DFT results

- W_Hf near the a-HfO₂/monolayer WSe₂ interface, d = 1.8 Å from interface 1 into a-HfO₂, local coordination 5 × O: HISS (remark: one site in one model; shallow levels aren't counted; includes a wider rearrangement of the stack) equilibrium charge state at EF = E_VBM of monolayer WSe₂ 2 e, most stable charge state for EF at the CBM of single-layer WSe₂ 0.00 e